{"compound": "diffusion of Ir along the fcc Rh Σ5 (210)[001] symmetric tilt GB", "method": "r2SCAN meta-GGA", "remark": "this method missed its lab check", "migration barrier of the pair of substitutional Ir and a vacancy on Rh sites (along [1-20]) [eV]": 1.37, "migration barrier of the Ir interstitial or interstitialcy (along [001]) [eV]": 1.02, "migration barrier of the Ir interstitial or interstitialcy (along [1-20]) [eV]": 1.32}